CoZn3 (I4/mmm) was studied in r2SCAN, where its ρ equals 8.33 g/cm^3, its atomization energy per atom equals 2.32 eV atom⁻¹ and its total DOS at the Fermi energy equals 0.134 per eV per atom.
Lu2PdSi3 (C2221) was studied in r2SCAN, where its ρ equals 8.09 g/cm^3, its formation energy with respect to competing phases equals 11 meV per atom, its atomization energy per atom equals 5.31 eV atom⁻¹ and its total DOS at the Fermi energy equals 0.30 per eV per atom.
Ir5Si3 (P4/nmm) was studied in r2SCAN, where its ρ equals 15.19 g/cm^3, its atomization energy per atom equals 6.81 eV atom⁻¹ and its total DOS at the Fermi energy equals 0.439 per eV per atom.
Within r2SCAN, MgZnSi (Cmmm) is found to have a ρ of 3.01 g/cm^3, a formation energy with respect to competing phases of 297 meV per atom, an atomization energy per atom of 2.45 eV atom⁻¹ and a total DOS at the Fermi energy of 0.15 per eV per atom.
Within r2SCAN, chalcopyrite In0.5Ga0.5Sb is found to have a ρ of 5.57 g/cm^3, a formation energy with respect to competing phases of 7 meV per atom and an atomization energy per atom of 2.81 eV atom⁻¹.
Rb7Th2Se9 (P2/m) was studied in r2SCAN, where its ρ equals 4.41 g/cm^3, its formation energy with respect to competing phases equals 30 meV per atom and its atomization energy per atom equals 3.78 eV atom⁻¹.
strontium disilicide (P42/mmc) was studied in r2SCAN, where its ρ equals 3.46 g/cm^3, its formation energy with respect to competing phases equals 47 meV per atom, its atomization energy per atom equals 4.09 eV atom⁻¹ and its total DOS at the Fermi energy equals 0.25 per eV per atom. In experiments on SrSi2 (cubic, P4332), the density is 3.35 g/cm³.
Ba3GaBi3PF2 (Pma2) was studied in r2SCAN+rVV10, where its ρ equals 6.65 g/cm^3, its formation energy with respect to competing phases equals 109 meV per atom, its atomization energy per atom equals 3.99 eV atom⁻¹ and its total DOS at the Fermi energy equals 0.52 per eV per atom.
Within r2SCAN+rVV10, NaGaBiSb3 (Pnma) is found to have a ρ of 6.01 g/cm^3 and an atomization energy per atom of 2.71 eV atom⁻¹.
Rh5Si3 (Pbam) was studied in PBEsol, where its ρ equals 9.56 g/cm^3, its formation energy with respect to competing phases equals 17 meV per atom and its total DOS at the Fermi energy equals 0.55 per eV per atom. In experiments on Rh5Si3 (Pbam), the density is 9.562 g/cm³ (X-ray).
NaCoPtO4 (Pnma) was studied in r2SCAN, where its ρ equals 8.16 g/cm^3, its formation energy with respect to competing phases equals 46 meV per atom and its atomization energy per atom equals 4.43 eV atom⁻¹.
Within r2SCAN+U, Bi2NiMnO6 (P21/c) is found to have a ρ of 8.99 g/cm^3 and a formation energy with respect to competing phases of 19 meV per atom.
Zr4MoGe3 (P-31m) was studied in r2SCAN, where its ρ equals 7.51 g/cm^3, its formation energy with respect to competing phases equals 13 meV per atom, its atomization energy per atom equals 5.79 eV atom⁻¹ and its total DOS at the Fermi energy equals 0.48 per eV per atom.
Within r2SCAN+U, iron(III) fluoride (P6322) is found to have a ρ of 3.98 g/cm^3 and a formation energy with respect to competing phases of 18 meV per atom. In the lab, FeF3 (hexagonal) shows a density of 3.52 g/cm³.
Within r2SCAN, Hf2Zr6Re (R-3) (no spin) is found to have a ρ of 9.18 g/cm^3, an atomization energy per atom of 6.09 eV atom⁻¹ and a total DOS at the Fermi energy of 1.224 per eV per atom.
Within PBEsol, LiAl3 (R-3m) is found to have a ρ of 2.23 g/cm^3, a formation energy with respect to competing phases of 60 meV per atom and a total DOS at the Fermi energy of 0.37 per eV per atom.
Within r2SCAN+rVV10, K3TaO4 (P2/c) is found to have a ρ of 4.77 g/cm^3, a formation energy with respect to competing phases of 39 meV per atom and an atomization energy per atom of 5.27 eV atom⁻¹.
Within r2SCAN, ordered Hf0.5Zr0.5O2 (P2/c) is found to have a ρ of 7.47 g/cm^3, a formation energy with respect to competing phases of 34 meV per atom and an atomization energy per atom of 7.64 eV atom⁻¹.
Ba4HfAs4 (P-43n) was studied in r2SCAN+rVV10, where its ρ equals 5.42 g/cm^3, its formation energy with respect to competing phases equals -44 meV per atom and its atomization energy per atom equals 4.46 eV atom⁻¹.
Within r2SCAN+rVV10, Na5Ca2N (P-3m1) is found to have a ρ of 1.39 g/cm^3, a formation energy with respect to competing phases of 8 meV per atom, an atomization energy per atom of 2.20 eV atom⁻¹ and a total DOS at the Fermi energy of 0.39 per eV per atom.
Sr4La4BeAl5HfReO24 (Cm) was studied in r2SCAN, where its ρ equals 6.49 g/cm^3 and its atomization energy per atom equals 6.41 eV atom⁻¹.
Within r2SCAN, CaHfF6 (Fm-3m) is found to have a ρ of 3.60 g/cm^3, a formation energy with respect to competing phases of 28 meV per atom and an atomization energy per atom of 5.86 eV atom⁻¹.
Within r2SCAN, MnOsAl3 (I4mm) is found to have a ρ of 7.80 g/cm^3, a formation energy with respect to competing phases of 118 meV per atom, an atomization energy per atom of 4.82 eV atom⁻¹ and a total DOS at the Fermi energy of 0.39 per eV per atom.
B2 nickel beryllide was studied in r2SCAN, where its ρ equals 6.49 g/cm^3, its formation energy with respect to competing phases equals -80 meV per atom, its atomization energy per atom equals 4.68 eV atom⁻¹ and its total DOS at the Fermi energy equals 0.53 per eV per atom. As measured, NiBe (Pm-3m) has a density of 6.252 g/cm³ (X-ray density).